Computed values

r2SCAN+U shifted to the HSE06 gap gives Rb2CuNiO4 (No. 43) an absorption threshold for vertical transitions at α = 1 μm⁻¹ of 3.30 eV, a calculated absorption onset relative to the band gap of 0.52 eV, an absorption threshold for vertical transitions at α = 10 μm⁻¹ of 3.89 eV, an α_dir(589 nm) of 0.00 per μm and a photovoltaic efficiency limit of a 0.5 μm film from direct optical transitions of 1.5 %. DFT (r2SCAN) gives LaGeF7 (No. 14) a Ge–F nearest-neighbor distance of 1.80 angstrom and a La–F nearest-neighbor distance of 2.31 angstrom. DFT (r2SCAN) gives ordered Sr0.75Ca0.25Pd2 (No. 160) a density of states at the Fermi level of 0.38 per eV per atom. DFT (r2SCAN) predicts that YRuPdSi2 (I-4m2) has an unscreened free-carrier plasma energy ħω_p of 4.20 eV, a lowest principal unscreened plasma frequency of 3.66 eV, a first (lowest) plasmon energy of 16.67 eV, a localised surface plasmon Q factor (−ε_1/ε_2) for 633 nm light of 0.34, a solar-weighted absorptance of an optically thick sample of 43 % and a daylight transmission at 10 nm thickness of 32 %. DFT (r2SCAN) gives MgNi2IrC (No. 123) a reflectance at 450 nm of 43 %, a reflectance at 550 nm of 49 %, a reflectance at 633 nm of 51 % and a reflectance at 650 nm of 51 %. r2SCAN+rVV10 predicts that Rb4SrBr6 (No. 167) has a ΔE(VB1–VB2) of 0.00 eV. r2SCAN+U+rVV10 predicts that CsTl2MnBr8 (P2/m) has a Fermi-level DOS including spin-orbit effects of 0.22 per eV per atom. DFT (r2SCAN) predicts that Ba3ScZn4 (No. 123) has an ε′(633 nm) of -4.3 and an ε_2 at 633 nm of 11. r2SCAN+rVV10 predicts that LiUSb2S6 (P21/c) has a U spin moment magnitude (with SOC) of 1.10 μ_B. DFT (r2SCAN) predicts that La4Co2Rh (No. 122) has a volume of 24.5 Å3/atom. r2SCAN+rVV10 predicts that TbErSe2Br2 (No. 25) has an Er–Br nearest-neighbor distance of 2.78 angstrom, a Tb–Br nearest-neighbor distance of 2.81 angstrom, an Er–Se nearest-neighbor distance of 2.82 angstrom and a Tb–Se nearest-neighbor distance of 2.82 angstrom. r2SCAN+U predicts that Sr2YCo2GaO7 (No. 46) has a mean Bader charge on strontium atoms of 1.60 e, a mean Bader charge on yttrium atoms of 2.22 e, a mean Bader charge on cobalt atoms of 1.28 e, a mean Bader charge on gallium atoms of 1.86 e and a mean Bader charge on oxygen atoms of -1.41 e. DFT (r2SCAN) predicts that La4Ge2N (Cmce) has an ε_2^inter(0.5 eV) of 13, an ε_2^inter(0.75 eV) of 11, an ε_2^inter(1 eV) of 15, an ε_2^inter(1.25 eV) of 15, an ε_2^inter(1.5 eV) of 15 and an ε_2^inter(2 eV) of 13. r2SCAN+rVV10 predicts that Ca2CeCl8 (No. 12) has a volume of 27.2 Å3/atom. DFT (r2SCAN) predicts that SrCu2SeS (No. 63) has a stiffness matrix element C11 of 117 GPa, a stiffness matrix element C12 of 39.3 GPa, a stiffness matrix element C13 of 62.4 GPa, a stiffness matrix element C22 of 112 GPa, a stiffness matrix element C23 of 51.9 GPa and a stiffness matrix element C33 of 90.2 GPa. DFT (r2SCAN) predicts that Sr2Ni3AuSb4 (No. 115) has an ε_2^inter(3 eV) of 9.7 and an ε_2^inter(5 eV) of 7.4.